Formula, Space group, Case, Method, κL ∥ a (within one 100 nm grain) [W/m·K], κL ∥ b (within one 100 nm grain) [W/m·K], Lattice contribution to the thermal conductivity along c within one grain of size 100 nm [W/m·K]
PtSiSb, No. 14, T/K = 300, r2SCAN meta-GGA, 8.2, 11, 8.8
Ca2ScAlS5, Cmc21, at 600 K, r2SCAN meta-GGA, 1.9, 0.70, 0.71
Na4UO5 (sodium uranium oxide), No. 87, T/K = 300, r2SCAN meta-GGA, 2.6, 2.6, 4.9
Ba2U2O7, Imma, at 300 K, r2SCAN+U, 1.5, 1.5, 1.4
CsNdTe2 (cesium neodymium telluride), No. 166, T/K = 300, r2SCAN+rVV10, 1.7, 1.7, 1.3
SrBiO2Cl, No. 63, T/K = 600, r2SCAN meta-GGA, 1.5, 0.45, 2.4
langasite-type STGS, -, T/K = 300, r2SCAN meta-GGA, 1.2, 1.2, 2.0
sodium hexafluoroplatinate, No. 150, T/K = 300, r2SCAN meta-GGA, 0.89, 0.89, 0.80
RbIn(SeO3)2, No. 62, T/K = 300, r2SCAN meta-GGA, 0.73, 1.4, 0.53
CaP2S6, No. 15, T/K = 300, r2SCAN meta-GGA, 0.76, 0.71, 1.5
Sr6AlIr2O12 (strontium aluminum iridium oxide), No. 12, T/K = 600, r2SCAN meta-GGA, 1.5, 1.9, 1.5
Cu2Mn3O8 (copper manganese oxide), No. 12, T/K = 600, r2SCAN+U, 3.1, 6.1, 5.3
SrMg2BiSb (strontium magnesium bismuth antimonide), No. 156, T/K = 300, r2SCAN+rVV10, 3.6, 3.6, 2.6
Ba4PtTi2O10 (barium platinum titanium oxide), No. 64, T/K = 600, r2SCAN meta-GGA, 1.4, 0.88, 1.2
Na2Pd3O4 (sodium palladium oxide), No. 71, T/K = 600, r2SCAN meta-GGA, 11, 7.3, 1.8
zeta-vanadium pentoxide, -, T/K = 600, r2SCAN meta-GGA, 1.4, 3.9, 1.7